{"formula": "HfTiON₂", "sg": "I4mm", "xc": "hybrid DFT (HSE06)", "calculated VBM–CBM gap [eV]": 2.14}
{"formula": "Ac₂GaAlO₆", "sg": "Fm-3m", "xc": "DFT (r2SCAN)", "calculated VBM–CBM gap [eV]": 4.69}
{"formula": "RbAgInBr₆", "sg": "C2", "xc": "hybrid DFT (HSE06)", "calculated VBM–CBM gap [eV]": 1.16}
{"formula": "FrPdIO₆", "sg": "P312", "xc": "hybrid DFT (HSE06)", "calculated VBM–CBM gap [eV]": 3.28}